Calculated properties

According to DFT-r2SCAN, SnCa₄GeS₆ [C2/m] (remark: doubtful) has a CBM effective mass of 0.19 mₑ.
According to DFT-PBEsol, Cu₈NbTi [P4/m] has a crystal density of 8.691 g/cm3, an average nearest-neighbor distance ⟨dNN⟩ of 2.497 Å, a lattice parameter a of 5.679 Å, a unit-cell parameter c of 3.845 Å and an average Cu-site bond length (12 nearest neighbors) of 2.599 Å.
According to WC, CuAuPd₆ [P4/mmm] (remark: doubtful) has a D(E) averaged from about 0.2 eV below to about 0.2 eV above EF of 1.059 states/eV per atom.
At the DFT-HSE06 level, SnMnSr [P4/nmm] shows a calculated band gap of 0.24 eV.
According to DFT-PBEsol, Cd₅HgS₄Te₂ [P3m1] has an E_f of -0.45 eV/atom.
At the SevenNet-l3i5 (machine-learned potential) level, AlGaMn [P4₂/mmc] shows an E_f of -0.29 eV/atom.
According to DFT (LDA), Ga5N3Se3 [Pmm2] has a D(E) averaged from about 0.4 eV below to about 0.4 eV above EF of 0.069 states/eV per atom.
At the DFT-r2SCAN level, Mg₃FeLu₄ [P4/mmm] (with the lattice vectors of Lu₄FeZn₃) shows a bulk elastic modulus of 94 GPa.
At the r²SCAN+D3(BJ) level, Al₅AgIrY [C2/m] shows a V/N of 17.9 Å³ per atom.
At the DFT-r2SCAN level, HfZrTiO6 [I4mm] (remark: doubtful) shows a reciprocal of the direction-averaged inverse hole effective mass of 0.649 mₑ.
According to DFT-HSE06, CaP₂GeO₆ [R3̄] (with the lattice vectors of CaB₂GeO₆) has a calculated direct gap Eg,dir of 5.308 eV.
According to vdW-DF3-opt1, epsilon-titanium(II) oxide ((0001) in-plane biaxial strain of +1.5%) (remark: doubtful: the average over energy may be far from the value at the Fermi level itself, and can even change the other way) has a D(E) averaged from about 0.2 eV below to about 0.2 eV above EF of 0.153 states/eV per atom.